Calculated properties

- AgK3Cl4 (Pmm2): r2SCAN ΔE_f -1.81 eV/atom